First-principles data

hydroxylated monoclinic HfO2(-111) surface (2.3 terminal OH/nm², 2.3 bridging OH/nm²), surface Hf atom (bonded to 6 O, and to N of the adsorbate; 1.8 Å below the adsorbate-free surface's top heavy atom; one of 2 alike) beside the adsorbed product of the step O-Hf(C5H5)(NMe2)2* + O3 → O-Hf(NMe2)2(C5H5O3)* (earlier: HfCp(NMe2)3 binds at O-H and loses NMe2 as HNMe2), θ = 0.76 nm⁻² by HSE06 ΔSCF on r2SCAN+rVV10 geometries (remark: its lab check passed, but had no case like this; its calibration, in a metal, may not carry over; the product may have lower forms; less sure for a transition metal in a compound) => E_B(Hf 4f7/2) (adsorbate-free surface E_vac = 0, calibrated to one experimental line) 21.31 eV